First-principles data

r2SCAN gives orthorhombic CuCa2N (space group Cmcm, No. 63) a shear modulus of 32.2 GPa, an E of 80.9 GPa, a Poisson's ratio (μ) of 0.26, a density of 3.43 g/cm^3, a hydrostatic bulk modulus of 54.1 GPa and a universal anisotropy index (5G_V/GR + KV/KR − 6) of 0.24.
r2SCAN+rVV10 predicts that rhombohedral Sb8Se3 (space group R-3m, No. 166) has a shear modulus of 24.2 GPa, an E of 59.9 GPa, a Poisson's ratio (μ) of 0.24, a density of 6.25 g/cm^3, a hydrostatic bulk modulus of 33.1 GPa and a universal anisotropy index (5G_V/GR + KV/KR − 6) of 2.8.